Computed values

At the HSE06 level, a (11-20)-oriented surface of ordered In0.5Ga0.5P0.25Sb0.75 (P3m1) (6.5 Å film) shows a calculated min. direct gap of 1.171 eV.